Relaxed structures from a DFT study of O on C's site at the triple Shockley stacking fault (5,3) on (0001) in SiC (P63mc); 4H polytype

They can include metastable forms, forms that only their symmetry keeps from distorting, and reference structures, such as a clean host or a free molecule. Many lattices were held, and may come from another functional. Learned potentials proposed many of the starting structures, and made any amorphous part.

A periodic cell with the fault and a point defect at one site (143 C, 1 O and 144 Si atoms), relaxed in r2SCAN:
288
Lattice="9.2277 -5.3276 0 0 10.6552 0 -1.538 -0.8879 30.1988" pbc="T T T"
Si 4.61 -2.655 0.008
Si 7.7 -2.664 0.008
Si 6.156 -0.002 0.008
Si 7.681 2.663 0.008
Si 0.006 5.321 0.008
Si 3.077 5.333 0.008
Si 6.147 5.32 0.008
Si 9.224 5.326 0.008
Si 1.543 8 0.008
Si 3.077 -0.053 0.072
Si 1.493 2.692 0.073
Si 4.66 2.691 0.074
C 4.615 -2.661 1.902
C 7.692 -2.665 1.902
C 0.001 0.001 1.905
C 3.077 -0.009 1.937
C 6.152 0.001 1.904
C 1.53 2.67 1.938
C 4.623 2.67 1.938
C 7.689 2.663 1.902
C 0.003 5.328 1.902
C 3.077 5.328 1.905
C 6.15 5.328 1.902
C 1.538 7.994 1.901
Si 6.153 -3.551 2.527
Si 1.533 -0.893 2.545
Si 4.62 -0.893 2.545
Si 7.692 -0.888 2.529
Si -0.007 1.775 2.545
Si 6.161 1.775 2.545
Si 1.536 4.449 2.545
Si 4.617 4.449 2.545
Si 7.688 4.439 2.529
Si 0.001 7.104 2.527
Si 3.077 7.107 2.529
Si 3.076 1.777 2.556
C 6.153 -3.551 4.415
C 1.535 -0.888 4.425
C 4.618 -0.888 4.425
C 7.692 -0.888 4.415
C -0.002 1.774 4.425
C 3.077 1.777 4.433
C 6.156 1.774 4.425
C 1.54 4.444 4.425
C 4.614 4.444 4.425
C 7.689 4.44 4.416
C 0.001 7.104 4.415
C 3.077 7.106 4.415
Si 7.688 -4.441 5.052
Si 3.077 -1.775 5.052
Si 6.156 -1.776 5.052
Si 1.537 0.887 5.058
Si 4.617 0.888 5.058
Si 7.693 0.887 5.052
Si 0.001 3.553 5.052
Si 3.077 3.555 5.058
Si 6.153 3.553 5.052
Si 1.54 6.22 5.052
Si 4.615 6.22 5.052
Si -0.002 8.879 5.052
C 7.69 -4.44 6.942
C 3.077 -1.775 6.941
C 6.155 -1.775 6.941
C 1.539 0.888 6.945
C 4.616 0.888 6.945
C 7.693 0.888 6.942
C 0.002 3.552 6.941
C 3.077 3.554 6.945
C 6.153 3.553 6.941
C 1.54 6.218 6.941
C 4.615 6.218 6.941
C 0 8.879 6.941
Si 6.153 -3.551 7.567
Si 1.538 -0.888 7.567
Si 4.616 -0.888 7.567
Si 7.692 -0.887 7.568
Si 0 1.776 7.567
Si 3.077 1.777 7.569
Si 6.154 1.776 7.567
Si 1.539 4.442 7.567
Si 4.615 4.442 7.567
Si 7.69 4.44 7.568
Si 0.001 7.104 7.567
Si 3.077 7.105 7.568
C 6.153 -3.551 9.451
C 1.539 -0.888 9.451
C 4.615 -0.888 9.45
C 7.691 -0.887 9.451
C 0.001 1.777 9.451
C 3.077 1.776 9.452
C 6.154 1.777 9.45
C 1.539 4.441 9.451
C 4.616 4.441 9.45
C 7.691 4.44 9.451
C 0.001 7.104 9.451
C 3.077 7.104 9.451
Si 4.615 -2.663 10.078
Si 7.691 -2.663 10.078
Si 0.001 0.001 10.078
Si 3.077 0 10.078
Si 6.153 0.001 10.077
Si 1.539 2.665 10.078
Si 4.615 2.665 10.078
Si 7.691 2.664 10.078
Si 0.001 5.328 10.078
Si 3.077 5.328 10.077
Si 6.153 5.329 10.078
Si 1.539 7.992 10.078
C 4.615 -2.664 11.962
C 7.69 -2.663 11.962
C 0 0 11.962
C 3.077 0 11.962
C 6.153 0.001 11.961
C 1.538 2.664 11.961
C 4.615 2.664 11.962
C 7.69 2.664 11.962
C 0.001 5.328 11.961
C 3.077 5.328 11.961
C 6.152 5.328 11.961
C 1.539 7.992 11.962
Si 7.69 -4.439 12.588
Si 3.077 -1.776 12.588
Si 6.152 -1.775 12.588
Si 1.539 0.888 12.588
Si 4.614 0.888 12.588
Si 7.69 0.888 12.588
Si 0.001 3.552 12.588
Si 3.076 3.552 12.588
Si 6.152 3.552 12.588
Si 1.539 6.216 12.588
Si 4.615 6.216 12.588
Si 0.001 8.879 12.588
C 7.69 -4.44 14.472
C 3.076 -1.776 14.472
C 6.152 -1.776 14.472
C 1.538 0.888 14.472
C 4.614 0.888 14.472
C 7.69 0.888 14.472
C 0 3.552 14.472
C 3.076 3.552 14.472
C 6.152 3.552 14.472
C 1.538 6.215 14.472
C 4.614 6.215 14.472
C 0 8.879 14.472
Si 6.152 -3.552 15.098
Si 1.538 -0.888 15.098
Si 4.614 -0.888 15.098
Si 7.69 -0.888 15.098
Si 0 1.776 15.098
Si 3.076 1.776 15.098
Si 6.152 1.776 15.098
Si 1.538 4.44 15.098
Si 4.614 4.44 15.098
Si 7.69 4.44 15.098
Si 0 7.103 15.098
Si 3.076 7.103 15.098
C 6.151 -3.552 16.981
C 1.538 -0.889 16.982
C 4.614 -0.888 16.981
C 7.69 -0.888 16.981
C -0.001 1.775 16.982
C 3.076 1.776 16.981
C 6.152 1.776 16.982
C 1.538 4.439 16.981
C 4.614 4.439 16.982
C 7.689 4.439 16.981
C 0 7.103 16.981
C 3.076 7.103 16.981
Si 4.613 -2.664 17.613
Si 7.689 -2.664 17.613
Si -0.001 -0.001 17.612
Si 3.076 -0.001 17.612
Si 6.151 0 17.613
Si 1.537 2.664 17.612
Si 4.614 2.664 17.613
Si 7.69 2.663 17.613
Si 0 5.327 17.612
Si 3.075 5.327 17.612
Si 6.152 5.327 17.613
Si 1.538 7.99 17.613
C 4.612 -2.664 19.502
C 7.688 -2.664 19.502
C -0.001 -0.001 19.501
C 3.076 -0.001 19.501
C 6.151 0 19.502
C 1.537 2.664 19.501
C 4.615 2.664 19.502
C 7.691 2.663 19.502
C -0.001 5.326 19.502
C 3.076 5.326 19.502
C 6.152 5.328 19.502
C 1.538 7.989 19.502
Si 6.15 -3.551 20.126
Si 1.538 -0.889 20.124
Si 4.613 -0.888 20.128
Si 7.688 -0.888 20.127
Si -0.001 1.775 20.124
Si 3.076 1.776 20.124
Si 6.153 1.776 20.127
Si 1.538 4.439 20.128
Si 4.615 4.44 20.127
Si 7.689 4.439 20.128
Si 0 7.101 20.126
Si 3.075 7.101 20.127
C 6.148 -3.55 22.011
C 1.537 -0.89 22.006
C 4.613 -0.888 22.014
C 7.686 -0.887 22.011
C -0.003 1.776 22.006
C 3.077 1.777 22.006
C 6.155 1.777 22.011
C 1.537 4.438 22.014
C 4.616 4.441 22.011
C 7.69 4.439 22.014
C 0 7.099 22.011
C 3.075 7.099 22.011
Si 7.687 -4.435 22.633
Si 3.072 -1.781 22.633
Si 6.15 -1.776 22.641
Si 1.537 0.888 22.621
Si 4.616 0.892 22.633
Si 7.689 0.887 22.639
Si -0.006 3.551 22.633
Si 3.081 3.551 22.633
Si 6.152 3.552 22.641
Si 1.537 6.214 22.641
Si 4.613 6.215 22.639
Si 0.002 8.874 22.633
C 7.684 -4.434 24.516
C 3.072 -1.784 24.516
C 6.149 -1.775 24.532
C 1.538 0.887 24.506
C 4.619 0.894 24.516
C 7.689 0.887 24.53
C -0.009 3.552 24.516
C 3.084 3.553 24.516
C 6.154 3.553 24.532
C 1.538 6.212 24.532
C 4.613 6.215 24.53
C 0.002 8.871 24.516
Si -0.01 -0.006 25.125
Si 3.085 -0.006 25.126
Si 1.538 2.674 25.126
Si 4.61 -2.663 25.16
Si 7.689 -2.664 25.155
Si 6.149 0.002 25.16
Si 4.614 2.664 25.155
Si 7.693 2.664 25.16
Si -0.001 5.324 25.16
Si 3.076 5.324 25.16
Si 6.153 5.33 25.16
Si 1.538 7.99 25.155
C -0.02 -0.012 27.005
C 3.096 -0.011 27.006
C 1.538 2.686 27.007
C 4.611 -2.664 27.06
C 7.693 -2.665 27.057
C 6.151 0.003 27.06
C 4.612 2.662 27.057
C 7.693 2.663 27.06
C -0.001 5.325 27.06
C 3.078 5.325 27.06
C 6.153 5.33 27.06
C 1.538 7.995 27.057
Si 1.537 0.886 27.489
Si 7.701 -4.445 27.673
Si 3.075 -1.764 27.673
Si 6.15 -1.775 27.678
Si 4.604 0.883 27.673
Si 7.69 0.888 27.68
Si 0.01 3.545 27.673
Si 3.066 3.545 27.673
Si 6.154 3.553 27.678
Si 1.538 6.214 27.678
Si 4.614 6.216 27.68
Si 0.001 8.891 27.673
C 7.72 -4.444 29.574
C 6.155 -1.777 29.571
C 3.066 -1.747 29.574
C 4.584 0.883 29.574
C 7.69 0.888 29.573
C 0.02 3.529 29.574
C 3.057 3.529 29.574
C 6.15 3.551 29.571
C 1.539 6.219 29.571
C 4.614 6.216 29.573
C 0.011 8.908 29.574
O 1.539 0.891 30.035

A periodic cell with the fault and a point defect at one site (143 C, 1 O and 144 Si atoms), relaxed in r2SCAN:
288
Lattice="9.2277 -5.3276 0 0 10.6552 0 -1.538 -0.8879 30.1988" pbc="T T T"
Si 9.218 -5.303 0.007
Si 7.666 -2.66 0.015
Si 3.104 -0.053 -0.003
Si 6.158 -0.003 0
Si 9.211 0.021 0.015
Si 4.668 2.666 -0.002
Si 7.696 2.68 0.008
Si 3.051 5.325 0.006
Si 6.14 5.322 0.009
Si 1.537 8.005 0.009
Si 4.604 7.978 0.009
Si 1.383 2.758 0.099
C 4.591 -2.653 1.901
C 7.658 -2.655 1.906
C -0.019 0.019 1.901
C 3.062 0.033 1.868
C 6.138 0.008 1.894
C 4.579 2.66 1.869
C 7.669 2.679 1.901
C 3.05 5.335 1.9
C 6.129 5.335 1.899
C -0.024 5.351 1.906
C 1.52 8.008 1.899
C 1.475 2.701 1.969
Si 6.127 -3.543 2.53
Si 1.518 -0.869 2.516
Si 4.6 -0.874 2.52
Si 7.674 -0.879 2.528
Si 3.032 1.801 2.518
Si 6.133 1.781 2.52
Si 4.588 4.448 2.516
Si 7.671 4.453 2.526
Si -0.02 7.121 2.53
Si 3.055 7.114 2.526
Si -0.041 1.795 2.553
Si 1.502 4.467 2.553
C 6.131 -3.544 4.416
C 1.525 -0.873 4.404
C 4.595 -0.875 4.406
C 7.672 -0.878 4.415
C -0.027 1.781 4.432
C 3.058 1.786 4.41
C 6.132 1.785 4.406
C 4.595 4.443 4.404
C 1.52 4.46 4.432
C 7.671 4.451 4.413
C -0.017 7.118 4.416
C 3.057 7.114 4.413
Si 3.06 -1.765 5.041
Si 6.134 -1.766 5.044
Si 1.52 0.899 5.047
Si 4.595 0.899 5.043
Si 7.672 0.899 5.044
Si 3.057 3.562 5.046
Si 6.134 3.56 5.041
Si 4.594 6.222 5.043
Si -0.016 8.893 5.043
Si 7.668 -4.433 5.055
Si -0.018 3.562 5.051
Si 1.521 6.231 5.055
C 7.672 -4.433 6.944
C 3.062 -1.767 6.935
C 6.137 -1.768 6.937
C 1.524 0.896 6.939
C 4.6 0.896 6.936
C 7.676 0.897 6.937
C -0.015 3.561 6.942
C 3.062 3.559 6.939
C 6.137 3.559 6.935
C 1.523 6.228 6.944
C 4.598 6.222 6.936
C -0.013 8.89 6.936
Si 6.136 -3.544 7.564
Si 1.525 -0.879 7.563
Si 4.6 -0.88 7.562
Si 7.675 -0.879 7.563
Si -0.015 1.783 7.564
Si 3.063 1.783 7.563
Si 6.138 1.783 7.562
Si 1.524 4.449 7.564
Si 4.6 4.447 7.563
Si 7.675 4.447 7.564
Si -0.014 7.114 7.564
Si 3.063 7.113 7.564
C 1.528 -0.882 9.449
C 4.603 -0.882 9.449
C 7.679 -0.882 9.45
C 6.141 1.782 9.449
C 4.604 4.445 9.45
C 6.14 -3.546 9.451
C -0.011 1.781 9.451
C 3.066 1.782 9.45
C 1.528 4.446 9.451
C 7.679 4.444 9.45
C -0.011 7.11 9.451
C 3.067 7.11 9.45
Si 4.604 -2.657 10.078
Si 7.68 -2.658 10.076
Si -0.01 0.005 10.076
Si 3.066 0.006 10.077
Si 6.142 0.006 10.076
Si 1.528 2.669 10.077
Si 4.604 2.669 10.077
Si 7.68 2.669 10.078
Si -0.01 5.333 10.077
Si 3.067 5.333 10.076
Si 6.142 5.333 10.077
Si 1.528 7.997 10.077
C 4.608 -2.66 11.965
C 7.683 -2.66 11.964
C -0.006 0.003 11.964
C 3.069 0.004 11.964
C 6.145 0.004 11.964
C 1.532 2.667 11.964
C 4.608 2.668 11.964
C 7.683 2.667 11.965
C -0.006 5.331 11.964
C 3.07 5.331 11.964
C 6.146 5.331 11.964
C 1.532 7.995 11.964
Si 7.684 -4.437 12.591
Si 3.07 -1.772 12.591
Si 6.146 -1.772 12.591
Si 1.532 0.891 12.591
Si 4.608 0.891 12.591
Si 7.684 0.891 12.591
Si -0.006 3.555 12.59
Si 3.07 3.555 12.591
Si 6.146 3.555 12.591
Si 1.532 6.219 12.591
Si 4.608 6.219 12.591
Si -0.006 8.882 12.591
C 7.688 -4.438 14.478
C 3.074 -1.774 14.479
C 6.15 -1.774 14.479
C 1.536 0.889 14.478
C 4.612 0.89 14.479
C 7.688 0.889 14.479
C -0.002 3.553 14.478
C 3.074 3.553 14.478
C 6.15 3.553 14.478
C 1.536 6.217 14.478
C 4.612 6.217 14.479
C -0.002 8.88 14.479
Si 6.151 -3.551 15.104
Si 1.536 -0.887 15.104
Si 4.613 -0.887 15.104
Si 7.688 -0.887 15.104
Si -0.002 1.777 15.104
Si 3.074 1.777 15.104
Si 6.15 1.777 15.104
Si 1.536 4.441 15.104
Si 4.613 4.441 15.104
Si 7.688 4.441 15.104
Si -0.001 7.104 15.104
Si 3.075 7.105 15.104
C 6.154 -3.553 16.992
C 1.54 -0.889 16.992
C 4.616 -0.889 16.991
C 7.692 -0.889 16.992
C 0.002 1.775 16.992
C 3.078 1.775 16.991
C 6.154 1.775 16.991
C 1.54 4.439 16.991
C 4.616 4.439 16.991
C 7.692 4.439 16.991
C 0.002 7.103 16.991
C 3.078 7.102 16.991
Si 4.617 -2.665 17.622
Si 7.692 -2.665 17.623
Si 0.002 -0.001 17.623
Si 3.079 -0.001 17.622
Si 6.155 -0.001 17.622
Si 1.54 2.663 17.622
Si 4.616 2.663 17.622
Si 7.693 2.663 17.622
Si 0.003 5.327 17.623
Si 3.078 5.326 17.622
Si 6.154 5.326 17.623
Si 1.541 7.99 17.622
C 4.621 -2.667 19.515
C 7.696 -2.667 19.516
C 0.006 -0.003 19.516
C 3.082 -0.003 19.515
C 6.159 -0.003 19.515
C 1.544 2.661 19.515
C 4.62 2.661 19.514
C 7.697 2.662 19.514
C 0.006 5.325 19.516
C 3.082 5.323 19.515
C 6.158 5.324 19.516
C 1.545 7.989 19.514
Si 6.159 -3.556 20.141
Si 1.545 -0.891 20.139
Si 4.621 -0.891 20.138
Si 7.697 -0.891 20.141
Si 0.007 1.773 20.141
Si 3.082 1.773 20.139
Si 6.16 1.774 20.138
Si 1.544 4.436 20.141
Si 4.62 4.436 20.14
Si 7.697 4.437 20.141
Si 0.007 7.101 20.14
Si 3.083 7.099 20.137
C 6.163 -3.558 22.029
C 1.548 -0.893 22.026
C 4.625 -0.893 22.025
C 7.701 -0.893 22.029
C 0.01 1.771 22.028
C 3.086 1.771 22.026
C 6.165 1.772 22.023
C 1.547 4.434 22.029
C 4.623 4.433 22.028
C 7.7 4.436 22.029
C 0.011 7.1 22.027
C 3.086 7.096 22.023
Si 3.087 -1.785 22.646
Si 1.549 0.882 22.65
Si 4.628 0.885 22.646
Si 7.701 -4.445 22.657
Si 6.163 -1.782 22.654
Si 7.702 0.884 22.652
Si 0.011 3.546 22.657
Si 3.085 3.545 22.655
Si 6.162 3.547 22.653
Si 1.549 6.21 22.653
Si 4.624 6.209 22.652
Si 0.011 8.876 22.655
C 7.705 -4.446 24.548
C 3.09 -1.791 24.53
C 6.166 -1.783 24.54
C 1.556 0.878 24.54
C 4.635 0.884 24.53
C 7.705 0.883 24.538
C 0.014 3.543 24.548
C 3.086 3.542 24.546
C 6.165 3.546 24.54
C 1.55 6.208 24.54
C 4.626 6.205 24.538
C 0.014 8.876 24.546
Si 3.105 -0.016 25.145
Si 4.629 -2.675 25.168
Si 7.702 -2.67 25.18
Si 0.017 -0.004 25.177
Si 6.17 -0.006 25.168
Si 1.551 2.651 25.178
Si 4.628 2.657 25.171
Si 7.702 2.659 25.172
Si 0.013 5.321 25.175
Si 3.087 5.321 25.173
Si 6.164 5.321 25.175
Si 1.552 7.984 25.17
C 3.119 -0.024 27.023
C 4.631 -2.679 27.059
C 7.702 -2.67 27.071
C 0.029 0.002 27.092
C 6.173 -0.006 27.059
C 1.552 2.638 27.093
C 4.626 2.657 27.064
C 7.701 2.663 27.064
C 0.012 5.32 27.066
C 3.083 5.319 27.065
C 6.165 5.323 27.066
C 1.55 7.985 27.064
Si 1.6 0.852 27.609
Si 7.697 -4.44 27.709
Si 3.099 -1.794 27.679
Si 6.161 -1.781 27.692
Si 4.641 0.878 27.68
Si 7.703 0.886 27.693
Si 0.005 3.547 27.709
Si 3.086 3.548 27.687
Si 6.163 3.552 27.693
Si 1.544 6.207 27.693
Si 4.622 6.206 27.693
Si 0.009 8.873 27.686
O 1.967 0.636 29.359
C 7.633 -4.431 29.581
C 3.091 -1.8 29.568
C 6.147 -1.772 29.574
C 0.01 -1.743 29.568
C 4.64 0.888 29.569
C 7.685 0.916 29.577
C 3.052 3.526 29.568
C -0.037 3.601 29.581
C 6.147 3.56 29.576
C 1.529 6.217 29.577
C 4.589 6.206 29.577

A periodic cell with the fault and a point defect at one site (143 C, 1 O and 144 Si atoms), relaxed in r2SCAN:
288
Lattice="9.2277 -5.3276 0 0 10.6552 0 -1.538 -0.8879 30.1988" pbc="T T T"
Si 7.746 -2.647 0.011
Si 0.021 0.018 0.009
Si 6.131 0.018 0.009
Si 9.209 0.022 0.014
Si 7.634 2.68 0.011
Si 6.171 5.348 0.013
Si 3.076 5.368 0.01
Si 1.507 7.972 0.007
Si 4.645 7.971 0.007
Si 1.688 2.797 0.11
Si 4.461 2.794 0.108
C 3.076 0.045 1.825
C 4.616 -2.646 1.9
C 7.696 -2.642 1.905
C 0 0.024 1.902
C 6.152 0.024 1.902
C 7.684 2.685 1.904
C 3.076 5.349 1.908
C -0.003 5.353 1.907
C 6.155 5.353 1.907
C 1.536 8.009 1.9
C 1.525 2.704 1.973
C 4.626 2.703 1.971
Si 6.157 -3.529 2.529
Si 1.538 -0.861 2.508
Si 4.614 -0.861 2.508
Si 7.69 -0.867 2.529
Si -0.005 1.799 2.544
Si 3.076 1.811 2.535
Si 6.156 1.799 2.543
Si 7.689 4.461 2.529
Si -0.005 7.126 2.529
Si 3.076 7.124 2.529
Si 1.533 4.476 2.554
Si 4.619 4.476 2.553
C 6.152 -3.532 4.417
C 1.544 -0.867 4.4
C 4.608 -0.867 4.4
C 7.69 -0.87 4.416
C -0.004 1.79 4.427
C 3.076 1.785 4.422
C 6.156 1.79 4.427
C 1.538 4.466 4.433
C 4.614 4.465 4.432
C 7.69 4.458 4.416
C 0 7.123 4.417
C 3.076 7.124 4.416
Si 3.076 -1.756 5.042
Si 6.15 -1.756 5.042
Si 1.537 0.903 5.05
Si 4.615 0.904 5.049
Si 0.003 8.899 5.041
Si 7.688 -4.423 5.053
Si 7.692 0.905 5.053
Si -0.001 3.568 5.052
Si 3.076 3.568 5.051
Si 6.153 3.568 5.051
Si 1.539 6.238 5.055
Si 4.614 6.238 5.054
C 7.687 -4.426 6.943
C 3.076 -1.76 6.936
C 6.15 -1.76 6.936
C 1.537 0.9 6.941
C 4.615 0.9 6.941
C 7.693 0.901 6.943
C -0.001 3.565 6.943
C 3.076 3.564 6.943
C 6.153 3.565 6.943
C 1.539 6.232 6.944
C 4.613 6.232 6.944
C 0.002 8.895 6.936
Si 6.151 -3.537 7.566
Si 1.539 -0.875 7.564
Si 4.614 -0.875 7.564
Si 7.689 -0.875 7.565
Si -0.001 1.788 7.565
Si 3.076 1.787 7.565
Si 6.153 1.788 7.565
Si 1.538 4.453 7.565
Si 4.614 4.453 7.565
Si 7.691 4.453 7.565
Si 0.001 7.119 7.566
Si 3.076 7.12 7.566
C 6.152 -3.541 9.452
C 1.539 -0.879 9.451
C 4.614 -0.879 9.451
C 7.689 -0.879 9.452
C 0 1.785 9.452
C 3.076 1.785 9.452
C 6.152 1.785 9.452
C 1.538 4.449 9.452
C 4.614 4.449 9.452
C 7.691 4.449 9.451
C 0 7.114 9.452
C 3.076 7.114 9.452
Si 4.614 -2.655 10.078
Si 7.69 -2.655 10.078
Si 0.001 0.008 10.078
Si 3.076 0.008 10.078
Si 6.152 0.008 10.078
Si 1.538 2.672 10.077
Si 4.614 2.672 10.078
Si 7.69 2.672 10.078
Si 0 5.337 10.077
Si 3.076 5.337 10.077
Si 6.152 5.336 10.077
Si 1.538 8 10.079
C 4.614 -2.659 11.965
C 7.69 -2.659 11.965
C 0.001 0.004 11.965
C 3.076 0.004 11.965
C 6.152 0.004 11.965
C 1.538 2.668 11.964
C 4.614 2.668 11.965
C 7.69 2.668 11.965
C 0 5.332 11.964
C 3.076 5.332 11.964
C 6.152 5.332 11.964
C 1.538 7.996 11.965
Si 7.69 -4.436 12.59
Si 3.076 -1.772 12.591
Si 6.152 -1.772 12.591
Si 1.538 0.892 12.59
Si 4.614 0.892 12.59
Si 7.69 0.892 12.59
Si 0 3.556 12.59
Si 3.076 3.556 12.59
Si 6.152 3.556 12.59
Si 1.538 6.219 12.59
Si 4.614 6.219 12.59
Si 0 8.883 12.591
C 7.69 -4.44 14.477
C 3.076 -1.776 14.478
C 6.152 -1.776 14.477
C 1.538 0.888 14.477
C 4.614 0.888 14.477
C 7.69 0.888 14.477
C 0 3.552 14.477
C 3.076 3.552 14.477
C 6.152 3.552 14.477
C 1.538 6.215 14.477
C 4.614 6.215 14.477
C 0 8.879 14.478
Si 6.152 -3.553 15.103
Si 1.538 -0.889 15.103
Si 4.614 -0.889 15.103
Si 7.69 -0.889 15.102
Si 0 1.775 15.103
Si 3.076 1.775 15.102
Si 6.152 1.775 15.103
Si 1.538 4.439 15.102
Si 4.614 4.439 15.102
Si 7.69 4.439 15.103
Si 0 7.102 15.103
Si 3.076 7.102 15.102
C 6.152 -3.557 16.989
C 1.538 -0.893 16.989
C 4.614 -0.893 16.989
C 7.69 -0.893 16.989
C 0 1.771 16.989
C 3.076 1.771 16.989
C 6.152 1.771 16.989
C 1.538 4.435 16.989
C 4.614 4.435 16.989
C 7.69 4.435 16.989
C 0 7.098 16.989
C 3.076 7.098 16.989
Si 4.614 -2.669 17.618
Si 7.69 -2.669 17.619
Si 0 -0.005 17.619
Si 3.076 -0.005 17.619
Si 6.153 -0.006 17.62
Si 1.538 2.658 17.619
Si 4.614 2.658 17.619
Si 7.69 2.658 17.619
Si 0 5.321 17.619
Si 3.076 5.321 17.619
Si 6.151 5.322 17.62
Si 1.538 7.985 17.619
C 4.613 -2.673 19.51
C 7.689 -2.673 19.512
C 0 -0.009 19.511
C 3.077 -0.009 19.511
C 6.154 -0.01 19.512
C 1.538 2.654 19.511
C 4.615 2.654 19.512
C 7.691 2.655 19.51
C 0.001 5.316 19.512
C 3.076 5.316 19.511
C 6.15 5.318 19.512
C 1.538 7.981 19.51
Si 6.15 -3.561 20.134
Si 1.538 -0.898 20.133
Si 4.615 -0.898 20.134
Si 7.691 -0.899 20.138
Si 0 1.766 20.135
Si 3.077 1.766 20.135
Si 6.154 1.767 20.134
Si 1.538 4.428 20.137
Si 4.613 4.428 20.138
Si 7.689 4.43 20.134
Si 0.001 7.091 20.134
Si 3.076 7.091 20.133
C 6.148 -3.564 22.02
C 1.538 -0.903 22.019
C 4.616 -0.901 22.02
C 7.693 -0.904 22.026
C 0 1.763 22.022
C 3.077 1.763 22.022
C 6.156 1.764 22.02
C 1.538 4.424 22.026
C 4.612 4.424 22.026
C 7.689 4.427 22.02
C 0 7.086 22.019
C 3.076 7.085 22.018
Si 7.685 -4.451 22.642
Si 3.078 -1.795 22.638
Si 6.153 -1.789 22.65
Si 1.538 0.874 22.643
Si 4.619 0.877 22.641
Si 7.691 0.872 22.65
Si 6.152 3.538 22.65
Si 1.538 6.199 22.649
Si 4.613 6.199 22.65
Si -0.001 8.86 22.639
Si 0.003 3.535 22.656
Si 3.074 3.535 22.656
C 7.683 -4.451 24.523
C 3.08 -1.804 24.519
C 6.154 -1.791 24.538
C 1.539 0.863 24.531
C 4.622 0.877 24.522
C 7.69 0.866 24.537
C 0.006 3.531 24.549
C 3.071 3.531 24.549
C 6.151 3.536 24.538
C 1.538 6.197 24.536
C 4.614 6.194 24.537
C -0.004 8.852 24.52
Si -0.018 -0.029 25.13
Si 3.096 -0.03 25.129
Si 4.619 -2.686 25.163
Si 7.691 -2.679 25.173
Si 6.149 -0.015 25.172
Si 1.538 2.634 25.184
Si 4.614 2.648 25.173
Si 7.686 2.641 25.163
Si 0.002 5.311 25.175
Si 3.075 5.311 25.175
Si 6.156 5.313 25.173
Si 1.538 7.974 25.158
C -0.029 -0.045 27
C 3.107 -0.046 26.998
C 4.625 -2.691 27.052
C 7.693 -2.673 27.067
C 6.137 -0.01 27.07
C 1.538 2.594 27.116
C 7.68 2.637 27.052
C 4.611 2.654 27.067
C 0.002 5.31 27.067
C 3.075 5.31 27.068
C 6.168 5.317 27.071
C 1.539 7.976 27.052
Si 1.539 0.753 27.538
Si 7.717 -4.444 27.698
Si 3.093 -1.81 27.666
Si 6.151 -1.785 27.692
Si 4.588 0.883 27.698
Si 7.677 0.869 27.692
Si -0.001 3.536 27.708
Si 3.078 3.536 27.707
Si 6.154 3.542 27.692
Si 1.538 6.204 27.691
Si 4.628 6.197 27.692
Si -0.015 8.846 27.666
O 1.545 0.32 29.156
C 3.108 -1.829 29.558
C 6.147 -1.76 29.577
C -1.419 0.919 29.592
C 4.495 0.919 29.592
C 7.643 0.894 29.577
C -0.011 3.622 29.581
C 3.086 3.621 29.581
C 6.158 3.567 29.577
C 1.538 6.237 29.576
C 4.661 6.221 29.577
C -0.03 8.828 29.558
Si 1.539 -1.044 30.13
